{"formula": "Nb2LiNaSe4", "sg": "P-3m1, no. 164", "xc": "DFT (r2SCAN)", "second-order elastic constant C13 [GPa]": 34.68, "second-order elastic constant C33 [GPa]": 116.7, "second-order elastic constant C44 [GPa]": 42.40, "Poisson's ratio (Hill)": 0.225, "aggregate compressional wave velocity V_P [km/s]": 4.849, "speed of sound (shear waves, polycrystal) [km/s]": 2.888}
{"formula": "Li9NSe3", "sg": "Pm-3m", "xc": "MACE-MPA-0+D3(BJ) (machine-learned potential)", "min. optical phonon freq. at Γ (imag. as negative) [cm-1]": 133.7}
{"formula": "GaFe6Ge", "sg": "P-6m2, no. 187", "xc": "DFT (r2SCAN)", "formation energy per atom [eV/atom]": -0.1}
{"formula": "MgErCu2", "sg": "Fm-3m", "xc": "PET-OMat-S (machine-learned potential)", "remark": "not the ground state; without LO-TO splitting", "highest-frequency Γ mode without LO–TO splitting [cm-1]": 227}
{"formula": "Sc2CoAl4Ge2", "sg": "I4/mmm", "case": "-3.6% biaxial strain in the (100) plane, other dimensions held", "xc": "DFT (r2SCAN)", "calculated bandgap [eV]": 0.0}
{"formula": "Mn2Pd3Fe3", "sg": "Pmmm, no. 47", "case": "-1.6% biaxial strain in the (001) plane", "xc": "PET-OMat-S (machine-learned potential)", "remark": "not the ground state", "total energy per atom referenced to zero strain [meV per atom]": 5.479, "average in-plane stress (σ_xx + σ_yy)/2 (tensile > 0) [GPa]": -4.076}
{"formula": "Nb7Ta", "sg": "I4/mmm, no. 139", "xc": "GFN1-xTB (tight binding)", "bulk modulus [GPa]": 112}
{"formula": "CsPbBr3", "sg": "P4/mbm", "case": "+1.2% biaxial strain in the (001) plane", "xc": "BEEF-vdW", "electron effective mass [mₑ]": 0.25}
{"formula": "Mo2MnMgO8", "sg": "P2, no. 3", "xc": "SCAN0", "calculated bandgap [eV]": 3.5}
{"formula": "Nb5C4N", "sg": "R-3m, no. 166", "case": "at 2.5 GPa", "xc": "DFT (r2SCAN)", "a-axis length [Å]": 3.151, "length of lattice vector c [Å]": 38.65, "ρ_calc [g cm⁻³]": 7.894, "mean nearest-neighbor separation [Å]": 2.216, "shortest bond length from C to its first coordination sphere [Å]": 2.190, "longest C bond length in the first coordination shell [Å]": 2.245}
{"formula": "SnAuAgO2", "sg": "C2/c, no. 15", "xc": "mBJ", "electron effective mass [mₑ]": 0.50}
{"formula": "Zr4Mo4SiGe3", "sg": "Pm", "xc": "vdW-DF2", "remark": "doubtful: it includes the strain energy of another functional's geometry", "formation energy per atom [eV/atom]": -0.4}
{"formula": "V3NbSe6Te2", "sg": "P3m1, no. 156", "xc": "rev-vdW-DF2", "formation energy per atom [eV/atom]": -0.6}
{"formula": "PbTiAs2O8", "sg": "C2/m", "case": "+1.5% biaxial strain in the (010) plane", "xc": "DFT (PBEsol)", "electron effective mass [mₑ]": 1.12}
{"formula": "TaYGe", "sg": "P4/nmm, no. 129", "xc": "hybrid DFT (HSE06)", "atomic volume [Å³ per atom]": 21}
{"formula": "Ga2Ag2Y", "sg": "I4/mmm, no. 139", "case": "at 2.5 GPa", "xc": "vdW-DF", "density of states N(E) averaged over approximately E_F ± 0.2 eV [states/eV per atom]": 0.521}